formula; symmetry; system; functional; remark; result
beta-Ga2O3; C2/m; P on O's site, on the O site with 4 Ga neighbours at a mean 2.01 Å, net spin 1 μB at charge +4 and 0 μB at charge +3; HISS; "it has rearranged away from the named sites; one charge is never the lowest (negative U); the same atoms are lower as another defect; an unsure charge correction; one vibration describes it poorly; the host also self-traps holes; such barriers missed their lab check, and real ones can be far lower"; "classical activation energy for hole capture at charge +3, from the CC diagram 0.19 eV; Marcus barrier for valence-band hole capture by the +3 charge state 0.02 eV"
substitutional W on the Co site at the coincidence-site interface of Si-terminated CoSi2(111) and β-Si3N4(0001); -; areal solute density 1/0.49 nm⁻², commensurate 4:1 surface cells, θ = 0°, ε(Si3N4) = -1.2%, -1.2%; GGA-PBEsol; "the same calculation in r2SCAN missed its lab check; an idealized interface, with no sites tried inside the Si3N4; depends on the coverage, as the cell is narrow; the fracture surfaces are metastable"; solute-induced change in the work of separation per solute atom in the Rice-Wang model, solute on the CoSi2 side after fracture (negative = embrittling) 0.22 eV